Calculated properties

Mg4Te3Se [P-4m2], (100) surface by r²SCAN+rVV10 => surface energy 0.49 J/m²
CuPd₁₆Se₃₁ (copper palladium selenide) [#1], (011)-oriented surface by r2SCAN meta-GGA => surface energy 0.47 J/m²
Ba2W2N5 [C2/m], (001) surface by r2SCAN meta-GGA => surface energy 0.55 J/m²
Pd₅Ag₂Bi intermetallic [#139], (116)-oriented surface by r2SCAN meta-GGA => surface energy 1.21 J/m²
Y8C5 [C2/m], (11-1) surface by r2SCAN meta-GGA => surface energy 1.03 J/m²
MoCo intermetallic [#166], (0001)-oriented surface by r2SCAN meta-GGA => surface energy 2.75 J/m²
CoPd₃Si₈ (cobalt palladium silicide) [#221], (111)-oriented surface, spin-unpolarized by DFT (PBEsol) => surface energy 1.14 J/m²
Ta3C2 [R-3m], (0001) surface by r2SCAN meta-GGA => surface energy 2.83 J/m²